Task: estimate the LC-ωPBE-D3(BJ)/SMD//B3LYP-D4 result for the aqueous cleavage of the Sc-O bond of ScF2(H2O)-OSc(OH)2(H2O) (a cluster model of Sc2O3) by H2O2 (keeping its O-O bond) (3 further explicit waters, etchant at 1 mol/L, an alternative to the lowest path found, a path on which the metal first binds the new group) (remark: this method missed its lab check; the metal has fewer neighbors than in many solids, so may react far more easily than its film; the metal may hold too few waters; ωB97M-V's barriers on metals are below measured ones; forms with a further bridge, which can be much lower, were left out).
Answer: Gibbs energy of activation at 25 °C taken as the largest increase from the reactants or any preceding minimum 46.1 kJ/mol

Task: estimate the LAK on r²SCAN geometries result for a Ga atom (bonded to 4 O; 3.46 Å from the defect) at an O vacancy with one H 2.9 Å away (charge -1; as H on metal; the missing O was bonded to 4 Ga; the metals nearest to the vacant site are Ga at 1.4 Å, Ga at 1.5 Å, Ga at 2.4 Å, Ga at 3.5 Å and Ga at 3.8 Å) in amorphous In-Ga oxide (In:Ga = 1:5) (remark: such values missed their lab check; a learned potential made the glass; metals trap two of the electrons, and in HSE06 such forms are almost never as stable as charge +1).
Answer: ⁷¹Ga quadrupolar coupling constant C_Q 28.4 MHz

Task: estimate the PBEsol result for the band of the umbrella of CH3 bonded to Ga (2 modes per cell) at the reacting site after the step Ga(CH3)3(g) → Ga(CH3)2* + CH3* (at two bonded surface atoms (bare Si and bare Si)) on otherwise hydrogen-terminated Si(110) surface (A_cell = 1.3 nm²) (remark: not checked against measurements; the product may have lower forms).
Answer: surface-normal component of the infrared intensity per cell 2.6 km/mol

Q: What does transition-state theory on rev-vdW-DF2 on r²SCAN+rVV10 geometries give for a single H atom on a pristine freestanding 1H-MoS2 monolayer (remark: not checked against measurements; the atom probably desorbs more easily than it passes; rough, by a factor of ten or more; no tunnelling)?
A: The base-10 logarithm of the through-sheet barrier-crossing rate in s⁻¹ (from the landing position, 25 °C) is -1.6 and the base-10 logarithm of the through-sheet barrier-crossing rate in s⁻¹ (from the landing position, 400 °C) is 6.6.

Task: estimate the HSE06 result for a Sr dopant on an Al site (Sr_Al) in cubic ordered In0.25Al0.75P (space group P-43m) (chemically ordered alloy, elemental reservoirs (Δμi = 0 for all species)) (remark: not checked against measurements).
Answer: formation energy for EF in the middle of the band gap 1.45 eV, defect charge state q (EF at midgap) -1 e, formation energy (charge +1, Fermi level at VBM) 1.96 eV, formation energy (charge 0, Fermi level at VBM) 2.00 eV and formation energy (charge -1, Fermi level at VBM) 2.65 eV

Q: What does HISS give for N_i point defect near the SiO2-on-Si3N4 interface (interface 2, 1.1 Å into a-SiO2, charge +1: bonded to 1 N + 1 Si, charge -3: bonded to 3 Si) (remark: one site in one model; a metastable level in HSE06; includes a wider rearrangement of the stack; the defect moves or rebonds away from this site; not converged with the cell's size; the same calculation in HSE06 missed its lab check)?
A: The thermodynamic charge-state transition energy (-1/-2) measured from the valence band top of amorphous Si3N4 is 4.00 eV.

Q: What does rev-vdW-DF2 give for Rh(CH2CHCH2)(CO)2 on Al/Rh-terminated RhAl(110) in the presence of preadsorbed C2H5 (4.0 × 10¹⁴ cm⁻²) (lateral cell area: 1.01 nm²) (remark: the layer rearranges into a higher form than its reference, and a lower one may exist)?
A: The d_min(Rh–Al), adsorbate Rh to surface Al is 2.51 angstrom, the nearest-neighbour distance from adsorbate Rh to surface Rh is 2.81 angstrom, the d_min(C–Rh), adsorbate C to surface Rh is 1.97 angstrom, the longest Rh-C bond length in the adsorbate is 2.22 angstrom, the d_max(C-C) within the adsorbate is 1.41 angstrom and the longest C-O bond length in the adsorbate is 1.19 angstrom.

Task: estimate the r2SCAN result for oxygen interstitial defect in amorphous In-Ga-Zn oxide of metal composition In:Ga:Zn = 5:1:6 (site that relaxes to a peroxide ion in charge state 0, with one O bonded to two Zn at 1.97 and 1.99 Å and the second O to two In at 2.15 and 2.24 Å) (remark: a learned potential made the glass; not checked against measurements, and a related check on crystals missed; a single hole may be bound too weakly; one site in one model; includes a lasting rearrangement of the glass; a lower form of another sort isn't counted).
Answer: effective correlation energy U_eff -0.84 eV

Q: What does r2SCAN give for the S-vacancy pair (S_N–V_Al) in AlN (aluminium nitride) (net spin moment: 2 μB for charge 0, 1 μB for charge -1, metastable defect configuration for charge -1)?
A: The ΔQ (0/-1) is 1.16 amu^½ Å and the largest shift in atomic position between the relaxed 0 and -1 charge states is 0.11 angstrom.

Q: What does HSE06 on r²SCAN+rVV10 geometries give for cation-deficient wurtzite ZnO with 4.17% of cation sites vacant to compensate Si on 4.17% of cation sites (unstressed, one Zn44Si2O48 SQS, +P to −P along the lowest unconstrained path located, 48 f.u. switched)?
A: The theoretical band gap (at the transition state) is 2.50 eV.

Q: What does PBEsol give for wurtzite-structure Al0.67Sc0.33N containing 2.08 at.% calcium and 2.08 at.% silicon relative to total cations (unstressed, one Al30Sc16SiCaN48 SQS, +P to −P along the lowest unconstrained path located, 48 f.u. switched) (remark: not checked against measurements)?
A: The transition-state energy for polarization switching, relative to the initial polar state is 57.6 meV per formula unit.

Task: estimate the BEEF-vdW on rev-vdW-DF2 geometries result for an ordered monolayer of the sulfonic acid C18H38O3S (R-SO3H → RSO3* + ½ H2, R = octadecyl) on pristine Rh(111) (grafting density 3.22 molecules/nm², 1 per simulation cell) (remark: not checked against measurements).
Answer: energy of reaction per attached molecule starting from the unfunctionalised substrate and the gas (negative if downhill) -1.94 eV and work function Φ of the uncoated substrate 5.37 eV

Task: estimate the RPBE//rev-vdW-DF2 result for CH2* on Ir(111) with C5H5 preadsorbed at 1.9 nm⁻² (lateral cell area: 1.61 nm²) (remark: the same calculation in rev-vdW-DF2 missed its lab check on clean surfaces; an adsorbed state may be short-lived; the layer has a lower arrangement that the search missed).
Answer: formation energy ΔEf with respect to gaseous CH4 and H2 1.29 eV

Q: What does r²SCAN-D4//ωB97X-D3(BJ) give for the gas-phase reaction GeCl(OCH3)3 + CH3OH → Ge(OCH3)4 + HCl?
A: The enthalpy change of the reaction at 298 K is 32.5 kJ/mol.

Q: What does r2SCAN give for a Zn atom (bonded to 5 O; 4.00 Å from the defect) at an O vacancy holding one H (charge +1; as H on metal; the missing O was bonded to 1 In and 2 Ga; nearest metals Ga at 1.9 Å, Ga at 2.2 Å, In at 2.8 Å, In at 3.4 Å and In at 3.5 Å) in amorphous multicomponent oxide with In, Ga and Zn cations in a mole ratio of 3:1:1 (remark: not checked against measurements; a learned potential made the glass; without the cell's charged background, about 0.2 eV higher per unit of positive charge; with the core hole its sign may differ)?
A: The initial-state chemical shift of the Zn 1s binding energy from its mean in the defect-free film is -0.42 eV and the change in the atom's initial-state Zn 1s binding energy on introducing the defect is -0.16 eV.

Task: estimate the r2SCAN result for an O atom (bonded to 2 In and 2 Zn; 2.94 Å from the defect) at interstitial H (charge -1; as H on metal; nearest metals Ga at 1.6 Å, In at 2.3 Å, Zn at 2.7 Å, In at 2.8 Å and In at 3.3 Å) in amorphous multicomponent oxide with In, Ga and Zn cations in a mole ratio of 3:2:1 (remark: such values missed their lab check; a learned potential made the glass; usually not the lowest form at this charge; the sign means little, as η is near 1).
Answer: ¹⁷O C_Q 2.89 MHz and asymmetry ηQ of the quadrupole coupling tensor 1